DFT results

RPBE gives the O interstitial at the 61.9° Σ17 (1 -5 5)/(-7 -1 1) asymmetric GB of CaF2-type CoSi2 (site ranked 11 of 77 from the most stable by a learned potential, 0.99 solute atoms per nm²) (remark: not checked against measurements; may depend on the cell's size) a segregation energy (segregated site minus most favorable site in bulk CoSi2) of -0.54 eV.